Sr2SnI6 [C2/m]
functional: HSE06+D3
electron effective mass: 0.66 electron masses

trigonal Cl6 Cs1 Mg1 Tl1 [P312]
functional: DFT (LDA)
electron effective mass: 0.98 electron masses

rhombohedral ditin trioxide [R-3], ultrathin sheet, layer count 2
functional: DFT (r2SCAN)
electron effective mass: 0.84 electron masses

Zr2TiPt2NiGe3 [Imm2]
functional: r2SCAN+rVV10
electron effective mass: 0.98 electron masses